compound, symmetry, method, DOS near EF (about ±0.4 eV) [states/eV per atom]
ReWMo2S8, P-6m2, DFT-PBE, 0.253